Relaxed structures from a DFT study of these cases:
- a 2-atom Ti cluster on bare CoSi2(111), ending in a Si-Co-Si trilayer
- a single Ti adatom on bare CoSi2(111), ending in a Si-Co-Si trilayer
- a 4-atom Ti cluster on bare CoSi2(111), ending in a Si-Co-Si trilayer
- a 5-atom Ti cluster on bare CoSi2(111), ending in a Si-Co-Si trilayer
- a 6-atom Ti cluster on bare CoSi2(111), ending in a Si-Co-Si trilayer

They can include metastable forms and reference structures, such as a clean host or a free molecule. Learned potentials proposed many of the starting structures, and made any amorphous part.

A slab (Co27Si54Ti5, net moment 0.1 μB), relaxed in r2SCAN+rVV10 with the first 27 atoms held:
86
Lattice="11.2586 0 0 -5.6293 9.7502 0 0 0 26.1" pbc="T T F"
Si 0 0 2
Si 3.753 0 2
Si 7.506 0 2
Si -1.876 3.25 2
Si 1.876 3.25 2
Si 5.629 3.25 2
Si -3.753 6.5 2
Si 0 6.5 2
Si 3.753 6.5 2
Co 0 2.167 2.766
Co 3.753 2.167 2.766
Co 7.506 2.167 2.766
Co -1.876 5.417 2.766
Co 1.876 5.417 2.766
Co 5.629 5.417 2.766
Co -3.753 8.667 2.766
Co 0 8.667 2.766
Co 3.753 8.667 2.766
Si 1.876 1.083 3.532
Si 5.629 1.083 3.532
Si 9.382 1.083 3.532
Si 0 4.333 3.532
Si 3.753 4.333 3.532
Si 7.506 4.333 3.532
Si -1.876 7.584 3.532
Si 1.876 7.584 3.532
Si 5.629 7.584 3.532
Si 7.519 2.141 5.033
Si 0.021 2.153 5.04
Si 3.749 2.188 5.025
Si -1.871 5.419 5.029
Si 1.876 5.432 5.021
Si 5.626 5.413 5.035
Si -3.773 8.673 5.027
Si -0.021 8.67 5.019
Si 3.734 8.664 5.025
Co 0.013 4.338 5.846
Co 7.525 4.315 5.811
Co 5.611 7.596 5.831
Co 1.912 1.077 5.928
Co 5.608 1.086 5.858
Co 9.406 1.063 5.865
Co 3.731 4.347 5.859
Co -1.915 7.59 5.883
Co 1.833 7.601 5.857
Si 7.524 0.025 6.649
Si -1.867 3.231 6.608
Si 5.622 3.274 6.604
Si -0.032 6.5 6.642
Si 3.721 6.531 6.621
Si 7.456 6.475 6.598
Si -1.847 9.729 6.616
Si 1.876 3.265 6.67
Si 5.634 9.738 6.666
Si 0.041 4.371 8.048
Si 5.66 1.058 8.075
Si 7.51 4.285 8.051
Si 3.722 4.383 8.111
Si -1.881 7.567 8.111
Si 1.792 7.62 8.084
Si 5.586 7.569 8.084
Si 9.423 1.033 8.161
Si 1.894 1.147 8.155
Co -1.758 3.197 8.941
Co 5.663 3.256 8.932
Co 7.455 6.42 8.906
Co 3.698 6.564 8.937
Co 7.469 0.01 9.045
Co -5.54 9.723 9.038
Co 1.831 3.289 9.105
Co -0.067 6.496 9.085
Si 7.643 2.252 9.527
Si 5.558 5.418 9.464
Co -0.644 9.022 9.49
Si 3.76 8.698 9.59
Si 3.773 2.558 9.746
Si -2.161 5.208 9.669
Si 0.014 2.026 9.791
Si 2.024 5.477 9.766
Si -4.191 8.284 9.921
Ti 2.594 0.585 10.562
Ti 5.661 1.229 10.619
Ti -0.039 4.424 10.555
Ti 1.151 7.949 10.575
Ti -1.993 7.42 10.668
Si -0.884 9.156 11.949

A slab (Co27Si54Ti5, net moment 4.9 μB), relaxed in r2SCAN+rVV10 with the first 27 atoms held:
86
Lattice="11.2586 0 0 -5.6293 9.7502 0 0 0 26.1" pbc="T T F"
Si 0 0 2
Si 3.753 0 2
Si 7.506 0 2
Si -1.876 3.25 2
Si 1.876 3.25 2
Si 5.629 3.25 2
Si -3.753 6.5 2
Si 0 6.5 2
Si 3.753 6.5 2
Co 0 2.167 2.766
Co 3.753 2.167 2.766
Co 7.506 2.167 2.766
Co -1.876 5.417 2.766
Co 1.876 5.417 2.766
Co 5.629 5.417 2.766
Co -3.753 8.667 2.766
Co 0 8.667 2.766
Co 3.753 8.667 2.766
Si 1.876 1.083 3.532
Si 5.629 1.083 3.532
Si 9.382 1.083 3.532
Si 0 4.333 3.532
Si 3.753 4.333 3.532
Si 7.506 4.333 3.532
Si -1.876 7.584 3.532
Si 1.876 7.584 3.532
Si 5.629 7.584 3.532
Si -0.013 2.172 5.032
Si 3.756 2.175 5.036
Si 7.508 2.162 5.029
Si -1.877 5.418 5.016
Si 1.87 5.427 5.027
Si 5.629 5.411 5.032
Si -3.75 8.663 5.035
Si 0.012 8.662 5.032
Si 3.729 8.674 5.03
Co 1.872 1.087 5.85
Co 5.634 1.088 5.839
Co 7.524 4.328 5.833
Co 5.616 7.588 5.824
Co 9.375 1.092 5.863
Co -0.014 4.34 5.853
Co 3.748 4.341 5.851
Co -1.871 7.57 5.854
Co 1.872 7.579 5.88
Si 1.88 3.253 6.619
Si 5.638 3.259 6.603
Si 7.49 6.495 6.569
Si -1.87 9.747 6.56
Si 5.622 9.743 6.581
Si 9.377 3.245 6.67
Si 0.006 6.505 6.681
Si 3.748 6.503 6.65
Si 1.877 9.745 6.667
Si 1.877 1.106 8.137
Si 5.632 1.061 8.125
Si 9.36 1.1 8.147
Si 3.718 4.337 8.135
Si 7.525 4.31 8.112
Si 0.005 4.357 8.066
Si -1.831 7.566 8.137
Si 5.584 7.598 8.101
Si 1.84 7.574 8.179
Co 7.467 6.507 8.825
Co 5.636 3.25 8.878
Co -1.879 9.738 8.918
Co 5.619 9.745 8.932
Co 7.5 0.007 8.972
Co -1.844 3.279 9.022
Co 1.844 3.266 8.981
Co 3.75 6.507 8.959
Co -0.008 6.458 9.06
Si 7.505 2.184 9.543
Si 5.631 5.409 9.47
Si -3.748 8.597 9.535
Si 3.81 2.196 9.575
Si 0.015 8.655 9.633
Si 3.73 8.661 9.613
Si -0.048 2.07 9.705
Si -2.061 5.5 9.655
Si 2 5.465 9.783
Ti -0.096 4.391 10.621
Ti 3.432 0.138 11.167
Ti 1.922 2.672 11.287
Ti -5.242 9.729 11.258
Ti 1.784 0.828 13.21

A slab (Co27Si54Ti5, net moment 2.6 μB), relaxed in r2SCAN+rVV10 with the first 27 atoms held:
86
Lattice="11.2586 0 0 -5.6293 9.7502 0 0 0 26.1" pbc="T T F"
Si 0 0 2
Si 3.753 0 2
Si 7.506 0 2
Si -1.876 3.25 2
Si 1.876 3.25 2
Si 5.629 3.25 2
Si -3.753 6.5 2
Si 0 6.5 2
Si 3.753 6.5 2
Co 0 2.167 2.766
Co 3.753 2.167 2.766
Co 7.506 2.167 2.766
Co -1.876 5.417 2.766
Co 1.876 5.417 2.766
Co 5.629 5.417 2.766
Co -3.753 8.667 2.766
Co 0 8.667 2.766
Co 3.753 8.667 2.766
Si 1.876 1.083 3.532
Si 5.629 1.083 3.532
Si 9.382 1.083 3.532
Si 0 4.333 3.532
Si 3.753 4.333 3.532
Si 7.506 4.333 3.532
Si -1.876 7.584 3.532
Si 1.876 7.584 3.532
Si 5.629 7.584 3.532
Si 0 2.171 5.037
Si 3.753 2.167 5.031
Si 7.503 2.169 5.031
Si -1.864 5.423 5.03
Si 1.859 5.422 5.029
Si 5.628 5.411 5.046
Si -3.739 8.671 5.042
Si -0.002 8.67 5.037
Si 3.736 8.673 5.041
Co 5.627 1.094 5.832
Co 3.722 4.329 5.837
Co 7.53 4.33 5.841
Co 5.625 7.593 5.825
Co 1.88 1.09 5.855
Co 9.373 1.093 5.855
Co -0.005 4.333 5.871
Co -1.878 7.582 5.86
Co 1.872 7.581 5.858
Si 3.762 0.002 6.633
Si 7.484 0.002 6.634
Si 5.621 3.268 6.561
Si 3.747 6.498 6.581
Si 7.496 6.499 6.584
Si 5.623 9.74 6.596
Si 1.869 3.251 6.662
Si 9.375 3.252 6.667
Si -0.008 6.512 6.665
Si 1.89 1.08 8.084
Si 5.63 1.074 8.108
Si 9.367 1.079 8.083
Si 3.699 4.323 8.116
Si 7.559 4.323 8.12
Si -0.002 4.351 8.085
Si -1.831 7.596 8.14
Si 1.828 7.598 8.138
Si 5.63 7.61 8.106
Co 5.626 3.299 8.824
Co 3.753 6.502 8.868
Co 7.497 6.5 8.873
Co 3.753 0.031 8.974
Co 7.501 0.032 8.974
Co -0.003 6.485 9.041
Co 5.626 9.742 8.966
Co -1.853 3.24 9.073
Co 1.846 3.239 9.063
Si 5.622 5.433 9.409
Si -0.004 2.083 9.643
Si 3.89 2.258 9.61
Si 7.354 2.258 9.613
Si 3.644 8.547 9.637
Si -3.656 8.552 9.636
Si -0.005 8.686 9.552
Si -1.996 5.49 9.673
Si 1.986 5.487 9.663
Ti -0.003 4.321 10.624
Ti 2.014 1.067 10.703
Ti 9.233 1.063 10.697
Ti 5.625 9.034 11.226
Ti -0.008 1.824 12.343

A slab (Co27Si54Ti5, net moment 2.7 μB), relaxed in r2SCAN+rVV10 with the first 27 atoms held:
86
Lattice="11.2586 0 0 -5.6293 9.7502 0 0 0 26.1" pbc="T T F"
Si 0 0 2
Si 3.753 0 2
Si 7.506 0 2
Si -1.876 3.25 2
Si 1.876 3.25 2
Si 5.629 3.25 2
Si -3.753 6.5 2
Si 0 6.5 2
Si 3.753 6.5 2
Co 0 2.167 2.766
Co 3.753 2.167 2.766
Co 7.506 2.167 2.766
Co -1.876 5.417 2.766
Co 1.876 5.417 2.766
Co 5.629 5.417 2.766
Co -3.753 8.667 2.766
Co 0 8.667 2.766
Co 3.753 8.667 2.766
Si 1.876 1.083 3.532
Si 5.629 1.083 3.532
Si 9.382 1.083 3.532
Si 0 4.333 3.532
Si 3.753 4.333 3.532
Si 7.506 4.333 3.532
Si -1.876 7.584 3.532
Si 1.876 7.584 3.532
Si 5.629 7.584 3.532
Si 0.017 2.173 5.022
Si 3.738 2.173 5.022
Si 7.507 2.158 5.037
Si -1.859 5.422 5.036
Si 1.878 5.421 5.029
Si 5.614 5.422 5.036
Si -3.752 8.67 5.03
Si 0.003 8.668 5.024
Si 3.752 8.668 5.024
Co 5.601 1.077 5.841
Co 9.413 1.078 5.841
Co 7.507 4.34 5.828
Co 1.878 7.596 5.835
Co 1.878 1.083 5.877
Co 0.002 4.33 5.864
Co 3.753 4.33 5.864
Co -1.869 7.59 5.861
Co 5.625 7.59 5.861
Si 7.507 0.018 6.58
Si 5.633 3.244 6.596
Si 9.38 3.244 6.597
Si 7.507 6.482 6.613
Si 1.878 3.26 6.681
Si 0.017 6.499 6.651
Si 3.739 6.5 6.651
Si -5.628 9.749 6.68
Si -1.875 9.749 6.681
Si 1.878 1.103 8.093
Si 5.577 1.072 8.12
Si 9.438 1.072 8.121
Si 0.05 4.351 8.144
Si 3.705 4.351 8.144
Si 7.507 4.362 8.109
Si -1.86 7.582 8.092
Si 1.878 7.572 8.113
Si 5.617 7.582 8.091
Co 7.507 0.048 8.839
Co 5.635 3.25 8.879
Co 9.379 3.25 8.88
Co 0.002 6.532 8.99
Co 3.754 6.532 8.99
Co 7.507 6.492 8.976
Co 1.878 3.236 9.057
Co -5.599 9.74 9.084
Co -1.904 9.74 9.083
Si 7.507 2.181 9.418
Si 1.878 5.435 9.57
Si 0.147 8.76 9.629
Si 3.608 8.76 9.631
Si -0.116 2.237 9.685
Si 3.872 2.237 9.684
Si -1.773 5.295 9.652
Si 5.528 5.294 9.652
Si -3.751 8.581 9.667
Ti 1.877 1.076 10.632
Ti -1.729 7.561 10.712
Ti 5.484 7.561 10.71
Ti 7.507 5.786 11.244
Ti -3.751 8.316 12.365

A slab (Co27Si54Ti5, net moment 2.2 μB), relaxed in RPBE with the first 27 atoms held:
86
Lattice="11.2586 0 0 -5.6293 9.7502 0 0 0 26.1" pbc="T T F"
Si 0 0 2
Si 3.753 0 2
Si 7.506 0 2
Si -1.876 3.25 2
Si 1.876 3.25 2
Si 5.629 3.25 2
Si -3.753 6.5 2
Si 0 6.5 2
Si 3.753 6.5 2
Co 0 2.167 2.766
Co 3.753 2.167 2.766
Co 7.506 2.167 2.766
Co -1.876 5.417 2.766
Co 1.876 5.417 2.766
Co 5.629 5.417 2.766
Co -3.753 8.667 2.766
Co 0 8.667 2.766
Co 3.753 8.667 2.766
Si 1.876 1.083 3.532
Si 5.629 1.083 3.532
Si 9.382 1.083 3.532
Si 0 4.333 3.532
Si 3.753 4.333 3.532
Si 7.506 4.333 3.532
Si -1.876 7.584 3.532
Si 1.876 7.584 3.532
Si 5.629 7.584 3.532
Si 0.02 2.178 5.053
Si 3.733 2.178 5.053
Si 7.506 2.159 5.069
Si -1.863 5.424 5.065
Si 1.876 5.42 5.056
Si 5.616 5.424 5.065
Si -3.753 8.67 5.066
Si 0 8.668 5.052
Si 3.753 8.668 5.052
Co 5.588 1.079 5.908
Co 9.423 1.079 5.908
Co 0.001 4.335 5.933
Co 3.751 4.335 5.933
Co 7.506 4.342 5.892
Co -1.87 7.591 5.94
Co 1.876 7.593 5.903
Co 5.622 7.591 5.94
Co 1.876 1.086 5.962
Si 7.505 0.027 6.665
Si 5.633 3.248 6.711
Si 9.378 3.248 6.711
Si 7.506 6.485 6.741
Si 1.876 3.262 6.795
Si 0.011 6.502 6.767
Si 3.742 6.502 6.767
Si -5.621 9.743 6.803
Si -1.885 9.743 6.803
Si 1.876 1.095 8.24
Si 5.557 1.077 8.231
Si 9.454 1.077 8.23
Si 7.505 4.356 8.212
Si -1.876 7.576 8.228
Si 1.876 7.572 8.219
Si 5.629 7.576 8.228
Si 0.044 4.356 8.258
Si 3.708 4.356 8.258
Co 7.505 0.065 8.949
Co -1.872 3.255 9.035
Co 5.623 3.255 9.035
Co 7.506 6.476 9.145
Co 1.876 3.245 9.207
Co -0.002 6.533 9.155
Co 3.755 6.533 9.155
Co -5.593 9.724 9.258
Co -1.913 9.724 9.258
Si 7.505 2.193 9.609
Si 1.876 5.442 9.763
Si 0.172 8.776 9.807
Si 3.58 8.777 9.807
Si -0.118 2.238 9.89
Si 3.87 2.238 9.89
Si -1.787 5.288 9.885
Si 5.54 5.287 9.887
Si -3.753 8.534 9.976
Ti 1.876 1.076 10.86
Ti -1.657 7.578 10.948
Ti 5.409 7.578 10.948
Ti 7.506 5.958 11.516
Ti -3.758 8.376 12.612

A slab (Co27Si54Ti5, net moment 4.2 μB), relaxed in RPBE with the first 27 atoms held:
86
Lattice="11.2586 0 0 -5.6293 9.7502 0 0 0 26.1" pbc="T T F"
Si 0 0 2
Si 3.753 0 2
Si 7.506 0 2
Si -1.876 3.25 2
Si 1.876 3.25 2
Si 5.629 3.25 2
Si -3.753 6.5 2
Si 0 6.5 2
Si 3.753 6.5 2
Co 0 2.167 2.766
Co 3.753 2.167 2.766
Co 7.506 2.167 2.766
Co -1.876 5.417 2.766
Co 1.876 5.417 2.766
Co 5.629 5.417 2.766
Co -3.753 8.667 2.766
Co 0 8.667 2.766
Co 3.753 8.667 2.766
Si 1.876 1.083 3.532
Si 5.629 1.083 3.532
Si 9.382 1.083 3.532
Si 0 4.333 3.532
Si 3.753 4.333 3.532
Si 7.506 4.333 3.532
Si -1.876 7.584 3.532
Si 1.876 7.584 3.532
Si 5.629 7.584 3.532
Si -1.879 5.417 5.048
Si -0.01 2.17 5.066
Si 3.757 2.172 5.069
Si 7.508 2.162 5.054
Si 1.874 5.426 5.061
Si 5.633 5.412 5.062
Si -3.75 8.663 5.071
Si 0.009 8.664 5.061
Si 3.731 8.678 5.058
Co 1.873 1.084 5.929
Co 5.635 1.087 5.908
Co 9.374 1.091 5.938
Co -0.014 4.341 5.928
Co 3.752 4.341 5.923
Co 7.526 4.324 5.906
Co -1.869 7.569 5.926
Co 5.61 7.592 5.892
Co 1.873 7.582 5.952
Si 1.881 3.253 6.74
Si 5.638 3.256 6.73
Si 7.486 6.499 6.69
Si -1.87 9.744 6.693
Si 5.621 9.746 6.726
Si 9.383 3.245 6.79
Si 0.007 6.503 6.792
Si 3.749 6.503 6.763
Si 1.878 9.748 6.782
Si 5.634 1.06 8.231
Si 3.724 4.333 8.247
Si 7.536 4.308 8.229
Si 0.015 4.355 8.198
Si 5.589 7.598 8.209
Si 1.877 1.097 8.259
Si 9.375 1.098 8.266
Si -1.829 7.564 8.252
Si 1.843 7.572 8.292
Co 7.468 6.512 8.987
Co 7.504 0.007 9.139
Co 5.641 3.243 9.055
Co 1.851 3.264 9.142
Co 3.749 6.505 9.119
Co -1.872 9.734 9.095
Co 5.623 9.735 9.127
Co -1.827 3.273 9.193
Co 0.004 6.458 9.224
Si 5.637 5.404 9.678
Si 3.805 2.192 9.773
Si 7.517 2.188 9.751
Si -3.739 8.592 9.775
Si 0.021 8.653 9.825
Si 3.727 8.653 9.816
Si -0.032 2.061 9.941
Si -2.063 5.506 9.856
Si 2.012 5.469 10.009
Ti -0.096 4.393 10.838
Ti 3.424 0.169 11.434
Ti 1.95 2.711 11.533
Ti -5.229 9.744 11.529
Ti 1.808 0.894 13.479

A slab (Co27Si54Ti6, net moment 4.7 μB), relaxed in r2SCAN+rVV10 with the first 27 atoms held:
87
Lattice="11.2586 0 0 -5.6293 9.7502 0 0 0 26.1" pbc="T T F"
Si 0 0 2
Si 3.753 0 2
Si 7.506 0 2
Si -1.876 3.25 2
Si 1.876 3.25 2
Si 5.629 3.25 2
Si -3.753 6.5 2
Si 0 6.5 2
Si 3.753 6.5 2
Co 0 2.167 2.766
Co 3.753 2.167 2.766
Co 7.506 2.167 2.766
Co -1.876 5.417 2.766
Co 1.876 5.417 2.766
Co 5.629 5.417 2.766
Co -3.753 8.667 2.766
Co 0 8.667 2.766
Co 3.753 8.667 2.766
Si 1.876 1.083 3.532
Si 5.629 1.083 3.532
Si 9.382 1.083 3.532
Si 0 4.333 3.532
Si 3.753 4.333 3.532
Si 7.506 4.333 3.532
Si -1.876 7.584 3.532
Si 1.876 7.584 3.532
Si 5.629 7.584 3.532
Si -0.003 2.171 5.034
Si 3.754 2.165 5.029
Si 7.5 2.166 5.029
Si -1.885 5.421 5.033
Si 1.879 5.422 5.032
Si 5.627 5.428 5.03
Si -3.766 8.671 5.033
Si -0.006 8.672 5.037
Si 3.757 8.67 5.032
Co -1.897 7.579 5.835
Co 1.887 7.58 5.834
Co 1.874 1.094 5.855
Co 5.627 1.096 5.861
Co 9.381 1.093 5.855
Co -0.003 4.344 5.862
Co 3.755 4.335 5.852
Co 7.497 4.334 5.853
Co 5.625 7.584 5.864
Si 1.877 3.26 6.643
Si 9.37 3.26 6.646
Si -0.007 6.537 6.606
Si 3.752 6.511 6.644
Si 7.492 6.51 6.648
Si -1.874 9.738 6.62
Si 1.864 9.738 6.621
Si 5.623 3.248 6.654
Si 5.625 9.741 6.653
Si 1.9 1.069 8.073
Si 5.628 1.081 8.116
Si 9.352 1.071 8.071
Si 3.762 4.316 8.061
Si 7.494 4.316 8.061
Si -0.004 4.369 8.081
Si -1.908 7.589 8.106
Si 1.894 7.593 8.103
Si 5.626 7.593 8.156
Co -0.007 6.523 8.923
Co -0.007 0.018 9.019
Co 1.9 3.274 9.039
Co 9.355 3.269 9.039
Co 3.762 6.461 8.988
Co 7.484 6.458 8.997
Co -1.898 9.725 8.954
Co 1.887 9.726 8.957
Co 5.628 3.312 9.069
Si -0.002 2.189 9.446
Si -0.008 8.674 9.47
Si -3.75 8.585 9.629
Si 3.734 8.58 9.632
Si 3.949 2.007 9.723
Si 7.298 2.005 9.736
Si -1.843 5.676 9.732
Si 1.833 5.684 9.723
Si 5.616 5.591 9.833
Ti 3.603 4.255 10.589
Ti 7.625 4.264 10.588
Ti 1.831 1.163 10.691
Ti 9.426 1.152 10.677
Ti 0.005 4.298 10.694
Ti 0.035 2.281 12.421

A slab (Co27Si54Ti6, net moment 4.6 μB), relaxed in r2SCAN+rVV10 with the first 27 atoms held:
87
Lattice="11.2586 0 0 -5.6293 9.7502 0 0 0 26.1" pbc="T T F"
Si 0 0 2
Si 3.753 0 2
Si 7.506 0 2
Si -1.876 3.25 2
Si 1.876 3.25 2
Si 5.629 3.25 2
Si -3.753 6.5 2
Si 0 6.5 2
Si 3.753 6.5 2
Co 0 2.167 2.766
Co 3.753 2.167 2.766
Co 7.506 2.167 2.766
Co -1.876 5.417 2.766
Co 1.876 5.417 2.766
Co 5.629 5.417 2.766
Co -3.753 8.667 2.766
Co 0 8.667 2.766
Co 3.753 8.667 2.766
Si 1.876 1.083 3.532
Si 5.629 1.083 3.532
Si 9.382 1.083 3.532
Si 0 4.333 3.532
Si 3.753 4.333 3.532
Si 7.506 4.333 3.532
Si -1.876 7.584 3.532
Si 1.876 7.584 3.532
Si 5.629 7.584 3.532
Si -0.006 2.162 5.031
Si 3.75 2.168 5.037
Si 7.499 2.166 5.029
Si -1.877 5.417 5.033
Si 1.877 5.424 5.031
Si 5.63 5.426 5.033
Si -3.761 8.662 5.033
Si -0.003 8.673 5.029
Si 3.757 8.664 5.031
Co 1.859 1.075 5.836
Co 3.752 4.352 5.836
Co 5.636 1.08 5.862
Co 9.374 1.079 5.854
Co 0.004 4.331 5.859
Co 7.508 4.333 5.854
Co -1.874 7.582 5.853
Co 1.876 7.592 5.854
Co 5.624 7.587 5.868
Si 3.737 0.02 6.622
Si 1.9 3.236 6.603
Si 9.379 3.244 6.638
Si 5.604 3.254 6.622
Si 0.004 6.506 6.639
Si 3.756 6.505 6.649
Si 7.487 6.511 6.648
Si 5.626 9.745 6.649
Si 7.496 0.006 6.661
Si 1.864 1.06 8.107
Si 5.625 1.086 8.121
Si 9.356 1.086 8.065
Si 0.026 4.318 8.078
Si 7.47 4.318 8.068
Si 3.767 4.355 8.107
Si -1.881 7.622 8.068
Si 1.862 7.605 8.065
Si 5.634 7.581 8.158
Co 1.885 3.245 8.915
Co 3.716 0.002 8.957
Co 11.21 0.009 8.996
Co 9.375 3.222 9.028
Co 5.609 3.281 8.957
Co -3.742 6.494 9.026
Co 0.021 6.52 9.027
Co 3.721 6.537 8.995
Co 1.923 9.723 9.076
Si -1.853 5.404 9.412
Si 3.746 2.171 9.471
Si 5.541 5.454 9.638
Si -3.829 8.725 9.638
Si 0.221 2.087 9.709
Si 7.263 2.084 9.728
Si 2.056 5.265 9.708
Si -0.05 8.918 9.727
Si 3.907 8.576 9.844
Ti 9.377 1.23 10.589
Ti 1.745 7.514 10.589
Ti -0.048 4.362 10.709
Ti 7.598 4.356 10.672
Ti -1.85 7.492 10.672
Ti -1.762 5.352 12.435

A slab (Co27Si54Ti6, net moment 4.1 μB), relaxed in r2SCAN+rVV10 with the first 27 atoms held:
87
Lattice="11.2586 0 0 -5.6293 9.7502 0 0 0 26.1" pbc="T T F"
Si 0 0 2
Si 3.753 0 2
Si 7.506 0 2
Si -1.876 3.25 2
Si 1.876 3.25 2
Si 5.629 3.25 2
Si -3.753 6.5 2
Si 0 6.5 2
Si 3.753 6.5 2
Co 0 2.167 2.766
Co 3.753 2.167 2.766
Co 7.506 2.167 2.766
Co -1.876 5.417 2.766
Co 1.876 5.417 2.766
Co 5.629 5.417 2.766
Co -3.753 8.667 2.766
Co 0 8.667 2.766
Co 3.753 8.667 2.766
Si 1.876 1.083 3.532
Si 5.629 1.083 3.532
Si 9.382 1.083 3.532
Si 0 4.333 3.532
Si 3.753 4.333 3.532
Si 7.506 4.333 3.532
Si -1.876 7.584 3.532
Si 1.876 7.584 3.532
Si 5.629 7.584 3.532
Si 0.003 2.149 5.029
Si 3.744 2.149 5.026
Si 7.515 2.179 5.031
Si -1.896 5.43 5.031
Si 1.878 5.424 5.032
Si 5.644 5.427 5.029
Si -3.752 8.659 5.018
Si -0.011 8.668 5.028
Si 3.757 8.671 5.028
Co 5.633 1.087 5.837
Co -0.008 4.327 5.82
Co 3.762 4.327 5.822
Co 1.87 1.05 5.875
Co 9.39 1.081 5.873
Co 7.504 4.34 5.875
Co -1.889 7.601 5.865
Co 1.872 7.594 5.856
Co 5.636 7.599 5.853
Si 1.877 3.245 6.525
Si 5.635 3.26 6.643
Si -0.013 6.487 6.572
Si 3.752 6.483 6.601
Si 3.763 0.003 6.664
Si 7.499 0.006 6.659
Si -1.884 3.262 6.664
Si -3.747 6.502 6.686
Si 5.625 9.747 6.697
Si 5.643 1.107 8.043
Si 9.384 1.094 8.091
Si -0.04 4.326 8.101
Si 3.789 4.33 8.095
Si -1.899 7.58 8.149
Si 1.858 7.585 8.112
Si 5.646 7.573 8.074
Si 1.856 1.015 8.163
Si 7.507 4.361 8.16
Co 1.862 3.229 8.768
Co -0.017 6.466 8.934
Co 3.787 6.472 8.933
Co 3.821 0.016 9.012
Co 7.48 0.087 9.033
Co 5.62 3.243 8.989
Co -1.858 3.253 9.007
Co 7.478 6.523 9.063
Co 5.574 9.697 9.127
Si 1.907 5.326 9.506
Si 0.109 2.231 9.631
Si 3.632 2.247 9.58
Si -1.9 5.42 9.599
Si 5.613 5.306 9.73
Si 0.032 8.55 9.7
Si 3.55 8.549 9.663
Si -3.608 8.738 9.688
Si 7.516 2.436 9.813
Ti 5.593 1.097 10.585
Ti 9.402 1.061 10.64
Ti 5.642 7.632 10.634
Ti 0.445 6.514 11.213
Ti 3.233 6.567 11.378
Ti 1.874 8.928 11.614

A slab (Co27Si54Ti6, net moment 5.1 μB), relaxed in r2SCAN+rVV10 with the first 27 atoms held:
87
Lattice="11.2586 0 0 -5.6293 9.7502 0 0 0 26.1" pbc="T T F"
Si 0 0 2
Si 3.753 0 2
Si 7.506 0 2
Si -1.876 3.25 2
Si 1.876 3.25 2
Si 5.629 3.25 2
Si -3.753 6.5 2
Si 0 6.5 2
Si 3.753 6.5 2
Co 0 2.167 2.766
Co 3.753 2.167 2.766
Co 7.506 2.167 2.766
Co -1.876 5.417 2.766
Co 1.876 5.417 2.766
Co 5.629 5.417 2.766
Co -3.753 8.667 2.766
Co 0 8.667 2.766
Co 3.753 8.667 2.766
Si 1.876 1.083 3.532
Si 5.629 1.083 3.532
Si 9.382 1.083 3.532
Si 0 4.333 3.532
Si 3.753 4.333 3.532
Si 7.506 4.333 3.532
Si -1.876 7.584 3.532
Si 1.876 7.584 3.532
Si 5.629 7.584 3.532
Si 3.759 2.149 5.014
Si 0.005 2.165 5.027
Si 7.536 2.184 5.046
Si -1.875 5.421 5.026
Si 1.864 5.409 5.03
Si 5.634 5.393 5.032
Si -3.764 8.661 5.021
Si -0.012 8.68 5.014
Si 3.734 8.682 5.032
Co 3.762 4.295 5.83
Co 1.847 7.61 5.831
Co 5.603 7.568 5.798
Co 1.88 1.077 5.857
Co 5.646 1.093 5.853
Co 9.416 1.089 5.908
Co -0.018 4.323 5.863
Co 7.528 4.36 5.908
Co -1.88 7.589 5.857
Si 3.716 6.478 6.533
Si 3.776 0.013 6.647
Si 1.86 3.247 6.623
Si -0.011 6.487 6.624
Si 7.487 6.521 6.642
Si 5.639 9.723 6.643
Si 7.532 0.015 6.651
Si -1.868 3.254 6.685
Si 5.657 3.265 6.65
Si 5.544 7.533 8.01
Si 1.908 1.026 8.075
Si 5.681 1.112 8.061
Si -0.004 4.331 8.147
Si 3.72 4.292 8.071
Si -1.91 7.639 8.075
Si 1.823 7.573 8.073
Si 9.448 1.078 8.193
Si 7.535 4.393 8.194
Co 1.86 3.211 8.94
Co -0.044 6.504 8.942
Co 3.683 6.458 8.862
Co 3.82 0.039 9.048
Co 7.535 0.057 9.001
Co 5.695 3.246 9
Co -1.871 3.252 9.034
Co -3.866 6.72 9.069
Co -5.494 9.54 9.068
Si 5.5 5.362 9.444
Si 3.64 8.579 9.44
Si 1.839 5.394 9.486
Si 7.581 2.209 9.742
Si 0.035 2.254 9.707
Si -1.789 5.403 9.709
Si 3.749 2.496 9.761
Si 0.28 8.498 9.761
Ti 2.07 0.858 10.577
Ti 5.484 1 10.567
Ti -1.982 7.867 10.576
Ti 10.412 0.273 11.079
Ti 7.313 5.654 11.095
Ti 4.722 7.061 11.091
Si -4.413 8.298 11.218
